First-principles data

| compound | symmetry | system | functional | compression modulus [GPa] |
|---|---|---|---|---|
| Al$_{5}$P$_{2}$BiSb$_{2}$ | R3m, No. 160 | - | SevenNet-0 (machine-learned potential) | 54 |
| Al3Pd2Y | P6/mmm, hexagonal | on the lattice of UPd2Al3 | PET-OMat-S (machine-learned potential) | 114 |